harmonic transition-state theory on RPBE//rev-vdW-DF2 run on reaction CO* → C* + O* on Si-terminated NbSi2(10-12) precovered with 11.7 O per nm², in-plane cell area 1.53 nm² (remark: the surface itself rearranges; the layer has a lower arrangement that the search missed; may include a further rebuilding of the surface) finished: lg(k_rev/s⁻¹) at 300 °C, site-normalised, unit coverages = 2.2
harmonic transition-state theory on optB88-vdW//rev-vdW-DF2 run on reaction Rh(cyclo[CCH2CH2CHCHCH2CH2CH])(Cp)* → Rh(Cp)* + cyclo[CCH2CH2CHCHCH2CH2CH]* on Rh(100) (remark: the same calculation in rev-vdW-DF2 missed its lab check on barriers; the barrier may be too low, as DFT didn't follow the whole path; the barrier may be far too high, as the path may not begin at the reactant's lowest pose) finished: lg(k_rev/s⁻¹) at 300 °C, site-normalised, unit coverages = 4.6
harmonic transition-state theory on r2SCAN+rVV10//rev-vdW-DF2 run on reaction MoO(Cp)* → Mo(Cp)* + O* on Mo(110) (remark: the same calculation in rev-vdW-DF2 missed its lab check on barriers; an adsorbate's ring lies on the surface, and has nearly left its metal; the barrier may be too low, as DFT didn't follow the whole path) finished: lg(k_rev/s⁻¹) at 300 °C, site-normalised, unit coverages = 6.9
harmonic transition-state theory on RPBE//rev-vdW-DF2 run on reaction AlCpI2* → AlCpI* + I* on Al/Co-terminated CoAl(110) (remark: an adsorbate's ring lies on the surface, and has nearly left its metal; close to its periodic image, so may depend on the cell's size) finished: lg(k_rev/s⁻¹) at 300 °C, site-normalised, unit coverages = 7.8
harmonic transition-state theory on optB88-vdW//rev-vdW-DF2 run on reaction Si3H8* → SiH3SiH2* + SiH3* on Si-terminated MnP-type RhSi(011) (axes b < a < c) precovered with 4.4 PF3 per nm², in-plane cell area 1.58 nm² (remark: the same calculation in rev-vdW-DF2 missed its lab check on clean surfaces' barriers; an adsorbed state may be short-lived; only an estimate, as no saddle converged) finished: lg(k_rev/s⁻¹) at 300 °C, site-normalised, unit coverages = 5.7
harmonic transition-state theory on RPBE//rev-vdW-DF2 run on reaction Ti(N(CH3)2)2Cl2* → Ti(N(CH3)2)2Cl* + Cl* on Si-terminated C49-TiSi2(021) (axes a < c < b) (remark: no saddle, as the path falls straight to the products) finished: lg(k_rev/s⁻¹) at 300 °C, site-normalised, unit coverages = 7.0, log10 γ at 300 °C, γ = reaction probability per gas-surface collision = -14.7
harmonic transition-state theory on r2SCAN+rVV10//rev-vdW-DF2 run on reaction SiH3CH3* → CH3* + SiH3* on Si-terminated IrSi(011) (axes b < a < c) precovered with 5.1 F per nm², in-plane cell area 1.57 nm² (remark: the same calculation in rev-vdW-DF2 missed its lab check on clean surfaces' barriers; the barrier may be too high, as the path starts above the reactants' lowest state; the surface itself rearranges; the layer rearranges into a higher form than its reference, and a lower one may exist) finished: lg(k_rev/s⁻¹) at 300 °C, site-normalised, unit coverages = -22.5, log10(reaction probability per collision from the gas) at 300 °C, site blocking by the layer ignored = -24.8
harmonic transition-state theory on rev-vdW-DF2 run on dissociation of adsorbed Ni(CO)4 into adsorbed Ni(CO)3 and CO on Si-terminated NiSi2(111) with 15.6 preadsorbed Ni atoms per nm², in-plane cell area 1.15 nm² (remark: this method missed its lab check on clean surfaces' barriers; the saddle is mainly another motion than the bond's breaking) finished: lg(k_rev/s⁻¹) at 300 °C, site-normalised, unit coverages = -13.2, log10 γ at 300 °C, γ = reaction probability per gas-surface collision = 0.0
harmonic transition-state theory on optB88-vdW//rev-vdW-DF2 run on reaction SiI3OCH(CH2N(CH3)2)(CH3)* → dmap* + SiI3* on Ni/Si-terminated NiSi(010) (axes b < a < c), dmap: 1-dimethylamino-2-propoxide (remark: the same calculation in rev-vdW-DF2 missed its lab check on barriers; an adsorbate has partly split; the path may rise further; it probably has a faster way to split; only an estimate, as no saddle converged) finished: lg(k_rev/s⁻¹) at 300 °C, site-normalised, unit coverages = -2.5
harmonic transition-state theory on optB88-vdW//rev-vdW-DF2 run on dissociation of adsorbed Al(CH3)3 into adsorbed Al(CH3)2 and CH3 on the Al/Ni-terminated NiAl(110) surface bearing 2.4 acetylacetonate (acac) per nm², 1.64 nm² cell, acac: acetylacetonate (remark: the same calculation in rev-vdW-DF2 missed its lab check on clean surfaces' barriers) finished: lg(k_rev/s⁻¹) at 300 °C, site-normalised, unit coverages = 4.4
harmonic transition-state theory on RPBE//rev-vdW-DF2 run on the reaction RhF4* → RhF3* + F* on Al/Rh-terminated RhAl(110) precovered with 7.9 C per nm², 1.01 nm² cell (remark: the surface itself rearranges; a bond is so stretched that an adsorbate may be little more than its pieces; the layer rearranges into a lower form than its reference; an adsorbed state may be short-lived; the layer rearranges into a higher form than its reference, and a lower one may exist; the layer has a lower arrangement that the search missed; counts from the reactant's rearranged layer; may include a further rebuilding of the surface; the layer is metastable; no saddle was found on the path; further bonds break past the saddle) finished: lg(k_rev/s⁻¹) at 300 °C, site-normalised, unit coverages = -7.9
harmonic transition-state theory on r2SCAN+rVV10//rev-vdW-DF2 run on the reaction (Cp)* → cyclo[CCHCHCHCH]* + H* on Ni-terminated δ-Ni2Si(100) (axes b < a < c) precovered with 15.3 Si per nm², 1.05 nm² cell (remark: the same calculation in rev-vdW-DF2 missed its lab check on clean surfaces' barriers; the barrier may be too high, as the path starts above the reactants' lowest state) finished: lg(k_rev/s⁻¹) at 300 °C, site-normalised, unit coverages = 0.5